DFT results

AgCuY$_3$Zn in I4/mmm by HSEsol => density of states within about 0.4 eV of the Fermi level 0.582 states/eV per atom
ordered Sn$_{0.125}$Ge$_{0.75}$Si$_{0.125}$ in Cm, neutral vacant Ge site (site 4 of 12), 32-site supercell by PBEsol => density of states within about 0.4 eV of the Fermi level 0.181 states/eV per atom
C$_3$MoTi$_2$W in P1, Sc atom occupying a Ti lattice site (site 2 of 2), on 1 of 8 sublattice sites by HSE06 => density of states within about 0.4 eV of the Fermi level 0.303 states/eV per atom
Mg$_2$Pt$_9$Sn in P4/mmm, neutral vacant Pt site (site 1 of 4), 24-site supercell by PBEsol => density of states within about 0.4 eV of the Fermi level 0.692 states/eV per atom
Pt$_3$S$_3$Se$_7$Sn$_2$ in P3m1, neutral vacant Pt site (site 1 of 3), 45-site supercell by r2SCAN+rVV10 => density of states within about 0.4 eV of the Fermi level 0.259 states/eV per atom
Au$_8$CaNi$_4$ in C2/m by HSE12s => density of states within about 0.4 eV of the Fermi level 0.383 states/eV per atom
Ge4C in R-3m, Sb substituting for Ge (site 3 of 4), 1 in 24 by r2SCAN => density of states within about 0.4 eV of the Fermi level 0.143 states/eV per atom
Au$_2$Ba$_3$P$_4$Zn$_2$ in P$\bar{3}$m1, Ga atom occupying a Zn lattice site, on 1 of 8 sublattice sites by WC => density of states within about 0.4 eV of the Fermi level 0.218 states/eV per atom
Pb$_6$Se$_5$ in C2/m, In atom occupying a Pb lattice site (site 2 of 2), on 1 of 18 sublattice sites by PBEsol => density of states within about 0.4 eV of the Fermi level 0.252 states/eV per atom
Al$_6$Ti in C2/m, neutral vacant Ti site, 56-site supercell by vdW-DF-C09 => density of states within about 0.4 eV of the Fermi level 0.607 states/eV per atom
S$_8$Sn$_2$TiW in C2/m by vdW-DF3-opt1 => density of states within about 0.4 eV of the Fermi level 0.424 states/eV per atom
Al$_9$MoPtW in P312, Zn atom occupying an Al lattice site (site 4 of 4), on 1 of 27 sublattice sites by N12-SX => density of states within about 0.4 eV of the Fermi level 0.334 states/eV per atom
CoIr$_2$ in C2/m, Mn atom occupying a Co lattice site, dopant: Mn, 25% by HSE06 => density of states within about 0.4 eV of the Fermi level 0.585 states/eV per atom, spin polarisation near the Fermi level 4.35 %, net spin moment of the cell 10.25 μB, largest spin moment on one atom 3.839 μB
AgAl$_6$Ca in P4/mmm, neutral Al on the Ca site, 32-site supercell by PBEsol => density of states within about 0.4 eV of the Fermi level 0.286 states/eV per atom
Cd$_4$LaZn in Pmma by PBEsol => density of states within about 0.4 eV of the Fermi level 0.395 states/eV per atom
B$_4$ScY in P6/mmm, neutral C interstitial, 24-site supercell by HSE06 => density of states within about 0.4 eV of the Fermi level 0.223 states/eV per atom
PdIn in Pm-3m, Pt substituting for In, 1 in 16 by rev-vdW-DF2 => density of states within about 0.4 eV of the Fermi level 0.366 states/eV per atom
Mn$_4$Ni$_5$Pt$_4$ in I4/m by r2SCAN (remark: not the ground state) => density of states within about 0.4 eV of the Fermi level 0.626 states/eV per atom, spin polarisation near the Fermi level -27.05 %, largest spin moment on one atom 3.841 μB
RuPt4NiGe4 in Amm2, neutral Pt vacancy (site 2 of 2), 30-atom cell by HISS => density of states within about 0.4 eV of the Fermi level 0.328 states/eV per atom
Ba2Pd6GaAs in R-3m, neutral Ga interstitial, 30-atom cell by PBEsol => density of states within about 0.4 eV of the Fermi level 0.353 states/eV per atom
Mg3NbCo8 in P3m1, neutral Nb-on-Co antisite (site 4 of 4), 36-atom cell by PBEsol => density of states within about 0.4 eV of the Fermi level 1.189 states/eV per atom, spin polarisation near the Fermi level -26.59 %, net spin moment of the cell 17.87 μB, largest spin moment on one atom 1.263 μB
C$_3$OSc$_8$Se$_4$ in R$\bar{3}$m by v2-sregTM => density of states within about 0.4 eV of the Fermi level 0.288 states/eV per atom
Fe2Co5Si in Pbam by HSE06 => density of states within about 0.4 eV of the Fermi level 0.304 states/eV per atom, spin polarisation near the Fermi level -29.39 %, largest spin moment on one atom 3.238 μB
Ba$_4$O$_{10}$Sc$_3$ in I4/mmm, Sr atom occupying a Ba lattice site (12-fold site), on 1 of 8 sublattice sites by HSE06 => density of states within about 0.4 eV of the Fermi level 0.676 states/eV per atom